formula  space group  case  method  remark  result
Pt  Fm-3m  free-standing 0.44 nm diameter [100] nanowire, 4 atoms per repeat  PBEsol  -  density of states at the Fermi level 2.08 states/(eV atom)
WC  P-6m2  randomly placed Si atoms on W sites, 2.9 per 100 lattice sites, or 6% of the W sites  PBEsol  -  density of states at the Fermi level 0.23 states/(eV atom)
Ta  Im-3m, No. 229  random distribution of interstitial hydrogen, defect-to-lattice-site ratio 3.0:100  PBEsol  -  density of states at the Fermi level 1.2 states/(eV atom)
CoSi  P213  free-standing 0.88 nm thick (100) film, 16 atomic layers, both faces Co/Si-terminated and cut 0.87 Å above the next Co/Si layer  RPBE on rescaled r2SCAN geometries  functionals differ widely on its moments  density of states at the Fermi level 0.779 states/(eV atom)
NiSi  Pnma  randomly placed Si vacancies, 6.2 per 100 lattice sites, or 12% of the Si sites  r2SCAN on PBEsol geometries  many defects may have changed form on relaxing; a cell changed shape, which a film might not allow  density of states at the Fermi level 0.30 states/(eV atom)
Al2Y  Fd-3m  randomly placed Al atoms on Y sites, 5.9 per 100 lattice sites, or 18% of the Y sites  LDA on PBEsol geometries  -  density of states at the Fermi level 0.58 states/(eV atom)
NbAs  I41md  free-standing 0.69 nm thick (100) film, 4 atomic layers  r2SCAN  a slightly lower magnetic state may exist  density of states at the Fermi level 0.899 states/(eV atom)
Ir  Fm-3m, No. 225  isolated [110] nanowire with a diameter of 1.69 nm, made, 43 atoms per unit cell  r2SCAN  -  density of states at the Fermi level 1.20 states/(eV atom)
amorphous Ir80Si20 (a-Ir80Si20)  -  melted and then quenched  PBEsol  a learned potential made the glass  N(EF) 0.83 states/(eV atom)
NbSi2  P6222  randomly placed interstitial O atoms, 3.2 per 100 lattice sites  r2SCAN on PBEsol geometries  -  density of states at the Fermi level 0.35 states/(eV atom)
NiAl  Pm-3m, No. 221  freestanding 0.61 nm (110) film, 3-atomic-layer slab, ordered H adsorption on the top side at a coverage of 8.6 × 10¹⁴ atoms/cm²  RPBE on rescaled r2SCAN geometries  -  DOS at EF per conductor atom 0.630 states/(eV atom)
RuSi  Pm-3m  randomly placed Si atoms on Ru sites, 6.1 per 100 lattice sites, or 12% of the Ru sites  r2SCAN on PBEsol geometries  many defects may have changed form on relaxing; not fully relaxed  density of states at the Fermi level 0.21 states/(eV atom)
Rh  Fm-3m  free-standing 0.67 nm thick (110) film, 5 atomic layers, with 9.8 F atoms/nm² adsorbed in an ordered layer on the top face  RPBE on rescaled r2SCAN geometries  functionals differ widely on its moments  DOS at EF per conductor atom 2.01 states/(eV atom)
Mo3Al  Pm-3n, No. 223  isolated [111] nanowire with a diameter of 0.6 nm, made, 16 atoms per unit cell, composition Al4Mo12  r2SCAN  magnetic here, unlike the bulk, perhaps spuriously; functionals differ widely on its moments; its moments gain little, and may vanish with more k-points  density of states at the Fermi level 0.418 states/(eV atom)
Cu  Fm-3m, No. 225  random distribution of interstitial hydrogen, defect-to-lattice-site ratio 2.9:100  PBEsol  -  density of states at the Fermi level 0.29 states/(eV atom)
Ni2Si  Pnma, No. 62  nickel atoms randomly occupying silicon lattice sites, defect-to-lattice-site ratio 6.2:100, corresponding to 19% of the silicon positions  r2SCAN on PBEsol geometries  -  density of states at the Fermi level 0.59 states/(eV atom)
Al3Zr  I4/mmm, No. 139  aluminum atoms randomly occupying zirconium lattice sites, D023 phase, concentration of 23% on the Zr sublattice, or 5.8 per 100 total lattice sites  PBEsol  -  density of states at the Fermi level 0.36 states/(eV atom)
OsSi  Pm-3m, No. 221  silicon atoms randomly occupying osmium lattice sites, defect-to-lattice-site ratio 6.1:100, corresponding to 12% of the osmium positions  LDA on PBEsol geometries  many defects may have changed form on relaxing  density of states at the Fermi level 0.23 states/(eV atom)
TaP  I41md, No. 109  isolated [110] nanowire with a diameter of 1.24 nm, made, 36 atoms per unit cell, composition Ta18P18  RPBE on rescaled r2SCAN geometries  partly reconstructed from the ideal cut  density of states at the Fermi level 0.497 states/(eV atom)
NiSi2  Fm-3m  randomly placed Si atoms on Ni sites, 12.1 per 100 lattice sites, or 36% of the Ni sites  r2SCAN on PBEsol geometries  the lattice partly rebuilt itself on relaxing; a cell changed shape, which a film might not allow  density of states at the Fermi level 0.28 states/(eV atom)
Al3Sc  Pm-3m  free-standing 1.18 nm thick (111) film, 5 atomic layers, with 3.5 H atoms/nm² adsorbed in an ordered layer on the top face  PBEsol on rescaled r2SCAN geometries  -  DOS at EF per conductor atom 0.393 states/(eV atom)
CuAl2  I4/mcm  free-standing 0.57 nm thick (110) film, 5 atomic layers, both faces Al-terminated and cut 1.35 Å above the next Al layer, with 4.9 Cl atoms/nm² adsorbed in an ordered layer on the top face  RPBE on rescaled r2SCAN geometries  -  DOS at EF per conductor atom 0.472 states/(eV atom)
RuAl  Pm-3m, No. 221  isolated [110] nanowire with a diameter of 1.52 nm, made, 58 atoms per unit cell, composition Al29Ru29  RPBE on rescaled r2SCAN geometries  functionals differ widely on its moments  density of states at the Fermi level 0.837 states/(eV atom)
TiN  Fm-3m  free-standing 0.83 nm diameter [100] nanowire, 24 atoms per repeat, as Ti12N12  r2SCAN  -  density of states at the Fermi level 0.340 states/(eV atom)